PBEsol run on Al4MnHgSe8 in No. 216 (remark: not the ground state) finished: hole effective mass (harmonic mean over directions) = 0.461 mₑ, largest single-site spin moment (m_max) = 4.188 Bohr magnetons